Simulation summary

We ran r2SCAN on La<sub>5</sub>Cu<sub>2</sub>Au<sub>5</sub> (C2/m) and found that its imaginary part of the interband dielectric function at 3 eV is 6.8 and its imaginary part of the interband dielectric function at 5 eV is 7.2. When SrCaFeSnO6 (F-43m) is calculated with r²SCAN+U, the real part of the relative permittivity at 633 nm is 1.2 and the imaginary part of the dielectric constant at a wavelength of 633 nm is 1.6. When PdAu<sub>2</sub> (I4/mmm) is calculated with r2SCAN, the imaginary part of the interband dielectric function at 0.5 eV is 14, the imaginary part of the interband dielectric function at 0.75 eV is 12, the imaginary part of the interband dielectric function at 1 eV is 21, the imaginary part of the interband dielectric function at 1.25 eV is 23, the imaginary part of the interband dielectric function at 1.5 eV is 21 and the imaginary part of the interband dielectric function at 2 eV is 14. When CrTa<sub>2</sub>Se<sub>6</sub> (C2/m) is calculated with r²SCAN+rVV10, the modulus of rigidity (G) is 21.1 GPa, the tensile modulus is 53.2 GPa, the Poisson ratio is 0.26, the calculated density is 7.22 g/cc, the bulk modulus −V(∂P/∂V) is 31.2 GPa and the universal anisotropy factor A<sub>U</sub> is 5.9. We ran r2SCAN on CsKAu<sub>2</sub> (Amm2) and found that its enthalpy of formation is -0.33 eV/atom. When Yb<sub>2</sub>W<sub>2</sub>C<sub>3</sub> (C2/m) is calculated with r2SCAN, the occupied C 2p band centre relative to E<sub>F</sub> is -3.80 eV. We ran r2SCAN on NaGdP<sub>4</sub>O<sub>12</sub> (P2<sub>1</sub>/c) and found that its calculated VBM–CBM gap is 5.21 eV. We ran r²SCAN+rVV10 on C<sub>5</sub>H<sub>13</sub>ClN<sub>2</sub>O (P2<sub>1</sub>) and found that its principal EFG component V<sub>zz</sub> at the O site is -14.0 ×10²¹ V/m², its oxygen electric field gradient (EFG) asymmetry parameter is 0.36, its O NQCC (absolute value) is 8.69 MHz, its highest ν<sub>NQR</sub>(O) is 2.54 MHz, its principal EFG component V<sub>zz</sub> at the Cl site is -2.65 ×10²¹ V/m² and its chlorine electric field gradient (EFG) asymmetry parameter is 0.74. We ran HSE06 on Al2SnCl8 (C2/c) and found that its calculated VBM–CBM gap is 4.99 eV. When ErPO<sub>4</sub> (I4<sub>1</sub>/amd) is calculated with HSE06 (remark: 4f levels left out), the calculated smallest direct band-gap energy E<sub>g</sub>,dir is 8.09 eV. We ran r2SCAN on LaScPd<sub>2</sub> (R-3m) and found that its minimum scandium–palladium bond distance d<sub>min</sub> is 2.75 Å and its minimum lanthanum–palladium bond distance d<sub>min</sub> is 3.18 Å. We ran r²SCAN+rVV10 on Li<sub>3</sub>DyEr<sub>2</sub>Te<sub>6</sub> (C2/m) (remark: 4f levels left out) and found that its formation energy relative to the convex hull is 0.0 meV atom⁻¹, its calculated density is 6.36 g/cc and its E<sub>form</sub> (SOC) is -1.501 eV/atom. We ran r²SCAN+rVV10 on NaTlSr<sub>2</sub>I<sub>6</sub> (R3) and found that its 6s orbital population per Tl atom (occupied states) is 2.0, its Tl 6s-band center vs. VBM (occupied states) is -3.64 eV, its 6p orbital population per Tl atom (occupied states) is 1.0, its 5p orbital population per I atom (occupied states) is 5.7 and its I 5p-band center vs. VBM (occupied states) is -1.32 eV. We ran r2SCAN on RbLiF3 (P21/c) and found that its avg. Bader vol. (Rb) is 24.3 Å3, its avg. Bader vol. (Li) is 3.0 Å3 and its avg. Bader vol. (F) is 15.0 Å3. When Ca<sub>2</sub>Pd<sub>5</sub>Sn (I4mm) is calculated with HSE06, the calculated fundamental gap including spin–orbit effects is 0.00 eV. We ran r2SCAN on Zr5BBi3 (P63/mcm) and found that its 6p orbital population per Bi atom (occupied states) is 3.5 and its occupied Bi 6p band centre relative to E<sub>F</sub> is -3.87 eV. When Pd<sub>2</sub>Se<sub>3</sub> (Pmmn) is calculated with r²SCAN+rVV10, the effective hole mass parallel to b is 0.20 m0, the m<sub>h</sub>* along c is 2.9 m0 and the effective mass of holes in the a direction is 5.4 m0. We ran r2SCAN on NiPtSi<sub>2</sub> (P2<sub>1</sub>/m) and found that its imaginary part of the interband dielectric function at 3 eV is 15 and its imaginary part of the interband dielectric function at 5 eV is 12. When NaPaSe<sub>2</sub>S (Cmcm) is calculated with r²SCAN+rVV10, the effective mass of electrons is 9.40 m0. When MgPt<sub>4</sub>ZnGa<sub>2</sub> (R-3m) is calculated with r2SCAN, the spectral position of the reflectivity minimum is 460 nm and the R at the reflectance dip is 36 %. When Sc3FeIn3Ge2 (P-62m) is calculated with r2SCAN, the minimum iron–indium bond distance d<sub>min</sub> is 2.67 Å, the minimum indium–germanium bond distance d<sub>min</sub> is 2.73 Å and the minimum scandium–iron bond distance d<sub>min</sub> is 2.86 Å. We ran r2SCAN on Sr<sub>2</sub>BiGaO<sub>6</sub> (P2<sub>1</sub>/c) and found that its 4p orbital population per Ga atom (occupied states) is 0.7, its Ga 4p-band center vs. VBM (occupied states) is -3.36 eV, its 2p orbital population per O atom (occupied states) is 5.1 and its O 2p-band center vs. VBM (occupied states) is -1.62 eV. We ran r²SCAN+rVV10 shifted to the HSE06 gap on Rb<sub>2</sub>PdBrCl<sub>3</sub> (Amm2) and found that its direct absorption edge (α = 1 μm⁻¹) is 4.11 eV, its calculated offset of the absorption onset above the band gap is 1.19 eV, its direct absorption edge (α = 10 μm⁻¹) is 4.29 eV, its direct optical absorption coefficient α at λ = 589 nm is 0.00 per μm and its ideal solar cell efficiency η (thickness L = 0.5 μm, direct absorption) is 0.6 %. When Ga27As26N (F-43m) is calculated with r2SCAN, the avg. Bader vol. (Ga) is 16.4 Å3, the avg. Bader vol. (As) is 28.5 Å3 and the avg. Bader vol. (N) is 16.8 Å3.